PBEsol run on Fe2Ni12GaGe [I4/mmm, #139] finished: enthalpy of formation = -0.20 eV atom⁻¹
Stillinger-Weber (force field) run on ordered Cd0.25Hg0.25Zn0.5Te [Pm, #6] finished: bulk modulus B_0 = 48 GPa